HgTe3Zn2 in Cc, N at the Te position (N_Te), site 4a at 0.13 0.26 0.87 by r²SCAN+rVV10 with HSE06 band edges => (0/−1) level relative to the valence band maximum 0.03 eV, (0/−1) level's depth below the conduction band minimum 1.41 eV
Al2InSb3 in Cc, vacant In site (Va_In) by r²SCAN+rVV10 with HSE06 band edges => (−2/−3) level relative to the valence band maximum 0.80 eV, (−2/−3) level's depth below the conduction band minimum 0.82 eV